* trigonal NaEuGdH₆ (space group P3): DFT-r2SCAN hull distance 0.0 meV/atom, cohesion energy 2.96 eV per atom, density ρ 5.10 g/cc